DFT results

PBEsol predicts that Mg4Pt3AuGa2 (#5) has a lowest optical phonon at the zone centre (negative if imaginary) of 49.94 cm⁻¹. PBEsol gives Zr2Ir (#140) a lowest optical phonon at the zone centre (negative if imaginary) of 73.32 cm⁻¹. r2SCAN predicts that ZnCd3Te4 (Pmm2) has a lowest optical phonon at the zone centre (negative if imaginary) of 33.47 cm⁻¹, a mean lattice thermal conductivity at 300 K of 4.641 W/(m K) and a mean lattice thermal conductivity at 300 K with a single isotope of each element of 4.710 W/(m K). HSE06 gives SrCo2In2 (#139) a lowest optical phonon at the zone centre (negative if imaginary) of 44.98 cm⁻¹. BEEF-vdW gives CdSnSe2 (#123) a lowest optical phonon at the zone centre (negative if imaginary) of 19.53 cm⁻¹. PBEsol gives ordered Mg0.5Zn0.5Se0.5Te0.5 (#9) a lowest optical phonon at the zone centre (negative if imaginary) of 58.09 cm⁻¹, a mean electronic relative permittivity of 6.603 and a long-wavelength refractive index (mean over directions) of 2.570. HSE06 predicts that ZrVN (#156) has a lowest optical phonon at the zone centre (negative if imaginary) of 139.0 cm⁻¹. Stillinger-Weber (force field) predicts that ZnCd2Se3 (#156) ([0001] axis strained by -3%, remaining dimensions unchanged) has a lowest optical phonon at the zone centre (negative if imaginary) of 35.82 cm⁻¹. r2SCAN predicts that Al2BiSbO8 (#71) has a lowest optical phonon at the zone centre (negative if imaginary) of 77.12 cm⁻¹. r2SCAN predicts that Fr2MoAgI6 (Fm-3m) has a lowest optical phonon at the zone centre (negative if imaginary) of 15.05 cm⁻¹. PBEsol gives Ba3Lu4O9 (#146) a lowest optical phonon at the zone centre (negative if imaginary) of 33.53 cm⁻¹, a mean electronic relative permittivity of 4.401, a long-wavelength refractive index (mean over directions) of 2.098 and a birefringence (extraordinary less ordinary index) of 0.038. PET-OMat-S (machine-learned potential) gives ordered InAs0.25P0.75 (#221) (uniaxial strain ε = +1% along [110]) a lowest optical phonon at the zone centre (negative if imaginary) of 26.73 cm⁻¹. PET-MAD-S 1.6 (machine-learned potential) gives Y4Te3S4 (#12) a lowest optical phonon at the zone centre (negative if imaginary) of 20.64 cm⁻¹. CAM-B3LYP predicts that MgCd2Te3 (#36) has a lowest optical phonon at the zone centre (negative if imaginary) of 37.16 cm⁻¹. r2SCAN+D3(BJ) gives 1T-PdSe2 (P-3m1) (at 1 GPa) a lowest optical phonon at the zone centre (negative if imaginary) of 122.7 cm⁻¹. r2SCAN gives K3VO4 (I-42m) a lowest optical phonon at the zone centre (negative if imaginary) of 57.32 cm⁻¹, a mean electronic relative permittivity of 2.480, a long-wavelength refractive index (mean over directions) of 1.575 and a birefringence (extraordinary less ordinary index) of 0.000. PBEsol gives Ba2CoAl (R3m) (on the lattice of Ba2CoGa) a lowest optical phonon at the zone centre (negative if imaginary) of 40.08 cm⁻¹. PET-MAD-S 1.6 (machine-learned potential) predicts that ordered In0.75Ga0.25P0.75As0.25 (#8) ((001) plane strained biaxially by -2.4%) has a lowest optical phonon at the zone centre (negative if imaginary) of 48.84 cm⁻¹. MACE-MPA-0 (machine-learned potential) predicts that ordered CoNiGe0.5Si0.5 (#99) (lattice parameters set to Pd2Ni2GeSi values) has a lowest optical phonon at the zone centre (negative if imaginary) of 77.61 cm⁻¹. SevenNet-l3i5+D3(BJ) (machine-learned potential) gives Ca2LaTaO6 (#148) a lowest optical phonon at the zone centre (negative if imaginary) of 107.3 cm⁻¹. SevenNet-l3i5 (machine-learned potential) predicts that BaTa2S6 (#162) has a lowest optical phonon at the zone centre (negative if imaginary) of 41.86 cm⁻¹. HSE06 predicts that HfSe (P-6m2) has a lowest optical phonon at the zone centre (negative if imaginary) of 217.0 cm⁻¹. r2SCAN predicts that GaAl2P2As (P3m1) (-1% uniaxial strain along [11-20]) has a lowest optical phonon at the zone centre (negative if imaginary) of 69.45 cm⁻¹, a mean lattice thermal conductivity at 300 K of 46.28 W/(m K), a lattice thermal conductivity across the c axis at 300 K of 51.91 W/(m K), a lattice thermal conductivity along the c axis at 300 K of 35.02 W/(m K) and a mean lattice thermal conductivity at 300 K with a single isotope of each element of 47.03 W/(m K). MACE-MPA-0 (machine-learned potential) gives Ta3Ru4Cu (#47) a lowest optical phonon at the zone centre (negative if imaginary) of 82.87 cm⁻¹.